* low-density amorphous InGaZnO4 (5.53 g/cm³), O atom (of a hydroxyl; neighbours Zn at 2.19 Å (which has 4 O), In at 2.20 Å (5 O), In at 2.28 Å (6 O); H at 0.971 Å; 0.97 Å from the defect) at an O vacancy holding two H (charge +2; as one H on metal and a hydroxyl; the missing O was bonded to 1 In and 2 Ga; nearest metals Ga at 1.7 Å, In at 2.2 Å, Ga at 2.5 Å, Zn at 3.0 Å and Ga at 3.5 Å): HSE06 on r2SCAN geometries (remark: such values missed their lab check; a learned potential made the glass) C_Q(¹⁷O) -5.95 MHz, quadrupolar asymmetry 0.86